{"compound": "germanium and tin co-doped tetragonal-phase ZrO₂ (P42/nmc), at 6.25% and 6.25% of cation sites, respectively", "system": "stress-free, one quasi-random Zr28Ge2Sn2O64 cell", "method": "LDA", "remark": "not checked against measurements; the cell is held, and may deform if free", "⟨ε∞⟩": 5.48}